[r2SCAN+U] B-site ordered inverse spinel Fe₂NiO₄ in P4₁22: hole mass (in the ab plane) = 1.6 m_e, hole mass (along c) = 2.1 m_e
[r2SCAN] Ac₂ErO₆Sc in P2₁/c: hole mass (along b) = 2.6 m_e, hole mass (at 3° from a) = 4.1 m_e, hole mass (at 3° from the normal to the ab plane) = 4.7 m_e
[r2SCAN] GdNaO₈S₂ in P2₁/m: hole mass (at 2° from a) = 2.1 m_e, hole mass (at 2° from the normal to the ab plane) = 24 m_e
[r2SCAN+rVV10] AgCl₅CsLa in C2/c: hole mass (at 4° from the normal to the bc plane) = 2.8 m_e, hole mass (along b) = 6.3 m_e, hole mass (at 4° from c) = 6.9 m_e
[r2SCAN+rVV10] KSnVTe4 in Pm: hole mass (along b) = 0.37 m_e, hole mass (at 11° from [10−1]) = 7.5 m_e, hole mass (along [101]) = 15 m_e
[r2SCAN+rVV10] C₁₀H₁₄B₂Cl₄MnN₂O₄ in P1̄: hole mass (at 6° from a) = 23 m_e
[r2SCAN] Pb3Cd2O8 in C2/m: hole mass (along b) = 1.1 m_e, hole mass (at 5° from a) = 2.7 m_e, hole mass (at 5° from the normal to the ab plane) = 46 m_e
[r2SCAN] O₁₂Tm₆W in R3̄: hole mass (in the ab plane) = 2.7 m_e, hole mass (along c) = 8.2 m_e
[r2SCAN+rVV10] C₄H₅N₃O₅ in P1̄: hole mass (at 11° from the normal to the ab plane) = 1.9 m_e, hole mass (at 10° from [110]) = 7.9 m_e
[r2SCAN+rVV10] NaPuRbS₃ in P2₁/m: hole mass (along b) = 0.37 m_e, hole mass (along c) = 6.5 m_e, hole mass (along a) = 9.8 m_e
[r2SCAN+rVV10] Ag₂SSe₂Te in Cc: hole mass (along b) = 0.30 m_e, hole mass (at 13° from [101]) = 0.94 m_e, hole mass (at 9° from [10−1]) = 1.3 m_e
[r2SCAN+rVV10] CsTbSiS4 in P212121: hole mass (along b) = 0.94 m_e, hole mass (along a) = 3.1 m_e
[r2SCAN+U] BiCe₃Cl₄O₄ in Pmm2: hole mass (along b) = 19 m_e
[r2SCAN] GeNORb in Pca2₁: hole mass (along a) = 1.9 m_e, hole mass (along c) = 4.5 m_e, hole mass (along b) = 22 m_e
[r2SCAN+rVV10] C₂₈H₂₈N₂O₄ in P1̄: hole mass (at 12° from c) = 3.8 m_e, hole mass (at 19° from the normal to the bc plane) = 7.7 m_e, hole mass (at 9° from the normal to the ac plane) = 18 m_e
[r2SCAN] Ho₃Na₃S₈Sn in R3̄m: hole mass (in the ab plane) = 0.72 m_e, hole mass (along c) = 6.6 m_e
[r2SCAN] CaPSY in R3m: hole mass (in the ab plane) = 0.55 m_e, hole mass (along c) = 0.80 m_e
[r2SCAN] InPt₂SbZr₂ in I4̄2d: hole mass (in the ab plane) = 1.0 m_e, hole mass (along c) = 1.3 m_e
[r2SCAN+rVV10] C15H18N2O3 in P-1: hole mass (at 3° from [1−10]) = 15 m_e
[r2SCAN] Ag₃Cl₈CuNa₃ in C2/m: hole mass (along c) = 1.4 m_e, hole mass (along b) = 2.3 m_e, hole mass (normal to the bc plane) = 34 m_e
[r2SCAN+U] Ba₂F₁₁Ni₂Rb in I4/mmm: hole mass (in the ab plane) = 11 m_e
[r2SCAN+rVV10] Li2TlReCl8 in P-1: hole mass (along c) = 0.23 m_e, hole mass (at 17° from [1−10]) = 6.3 m_e
[r2SCAN+U] CsF₆NiPb in P312: hole mass (in the ab plane) = 5.2 m_e
[r2SCAN+U] LiCoF6 in P-1: hole mass (at 3° from c) = 4.7 m_e, hole mass (at 21° from the normal to the ac plane) = 10 m_e
[r2SCAN] Ba₈Bi₄O₁₇ in Cm: hole mass (at 2° from c) = 0.78 m_e, hole mass (along b) = 1.3 m_e, hole mass (at 2° from the normal to the bc plane) = 9.9 m_e
[r2SCAN] Cs2CaH2F2 in I4/mmm: hole mass (in the ab plane) = 1.1 m_e
[r2SCAN+rVV10] TlCdCl3 in Pnma: hole mass (along a) = 0.96 m_e, hole mass (along b) = 1.1 m_e, hole mass (along c) = 7.8 m_e
[r2SCAN+rVV10] Rb2ZnAsH in P21/m: hole mass (along b) = 0.65 m_e, hole mass (along c) = 5.7 m_e, hole mass (normal to the bc plane) = 26 m_e
[r2SCAN+rVV10] NaBaBi in P-62m: hole mass (in the ab plane) = 0.87 m_e, hole mass (along c) = 0.14 m_e
[r2SCAN+rVV10] F₃NpO in C2/m: hole mass (along b) = 8.1 m_e, hole mass (along a) = 9.3 m_e
[r2SCAN] LiBa2ReN4 in P21/m: hole mass (along [101]) = 2.7 m_e, hole mass (along b) = 3.8 m_e, hole mass (at 8° from [10−1]) = 27 m_e
[r2SCAN+U+rVV10] Cl₆CrIn₂Sn in P1̄: hole mass (at 25° from [101]) = 1.1 m_e, hole mass (at 3° from b) = 2.3 m_e, hole mass (at 17° from [1−1−1]) = 44 m_e